{"compound": "Ta2BSb", "space_group": "P63/mmc", "method": "DFT-r2SCAN", "NN Ta–B separation [Å]": 2.29, "NN Ta–Sb separation [Å]": 2.86}
{"compound": "Al3Rh2Co", "space_group": "P4/mmm", "method": "DFT-r2SCAN", "NN Co–Al separation [Å]": 2.48, "NN Rh–Al separation [Å]": 2.56}
{"compound": "HfMgSb", "space_group": "P4/nmm", "method": "DFT-r2SCAN", "NN Mg–Sb separation [Å]": 2.89, "NN Hf–Sb separation [Å]": 3.03}
{"compound": "Ge2VO6", "space_group": "C2/c", "method": "r2SCAN+U", "NN Ge–O separation [Å]": 1.73, "NN V–O separation [Å]": 1.82}
{"compound": "Ga2RhV", "space_group": "Fm-3m", "method": "DFT-r2SCAN", "NN Rh–Ga separation [Å]": 2.63, "NN V–Ga separation [Å]": 2.63}
{"compound": "Ni12Lu2P7", "space_group": "P-6", "method": "DFT-r2SCAN", "NN Ni–P separation [Å]": 2.14, "NN Lu–P separation [Å]": 2.81}
{"compound": "NiCu", "space_group": "Pnma", "method": "DFT-r2SCAN", "shortest Ni–Ni bond length [Å]": 2.45, "NN Ni–Cu separation [Å]": 2.47}
{"compound": "NpSrBr6", "space_group": "C2/m", "method": "r2SCAN+rVV10", "NN Np–Br separation [Å]": 2.75, "NN Sr–Br separation [Å]": 3.02}
{"compound": "PdCaCsF6", "space_group": "Imma", "method": "DFT-r2SCAN", "NN Pd–F separation [Å]": 1.96, "NN Ca–F separation [Å]": 2.20, "NN Cs–F separation [Å]": 2.97}
{"compound": "SnMgLa2O6", "space_group": "R-3", "method": "DFT-r2SCAN", "NN Sn–O separation [Å]": 2.05, "NN Mg–O separation [Å]": 2.07, "NN La–O separation [Å]": 2.38}
{"compound": "RhEuSi3", "space_group": "I4mm", "method": "DFT-r2SCAN", "NN Rh–Si separation [Å]": 2.36, "NN Eu–Si separation [Å]": 3.09}
{"compound": "SrPd3Bi3", "space_group": "P63/m", "method": "r2SCAN+rVV10", "NN Pd–Bi separation [Å]": 2.74, "NN Sr–Pd separation [Å]": 3.24}
{"compound": "SrGeOS2", "space_group": "P212121", "method": "DFT-r2SCAN", "NN Ge–O separation [Å]": 1.79, "NN Ge–S separation [Å]": 2.16, "NN Sr–O separation [Å]": 2.49}
{"compound": "RbMgTiBr6", "space_group": "C2/c", "method": "r2SCAN+U+rVV10", "NN Ti–Br separation [Å]": 2.59, "NN Mg–Br separation [Å]": 2.64, "NN Rb–Br separation [Å]": 3.36}
{"compound": "CoMgLa", "space_group": "Cmcm", "method": "DFT-r2SCAN", "shortest Co–Co bond length [Å]": 2.26, "NN La–Co separation [Å]": 3.05, "NN Mg–Co separation [Å]": 3.11}
{"compound": "La4Pd12Pt", "space_group": "Im-3m", "method": "DFT-r2SCAN", "NN Pd–Pt separation [Å]": 2.62, "shortest Pd–Pd bond length [Å]": 2.75, "NN La–Pd separation [Å]": 3.05}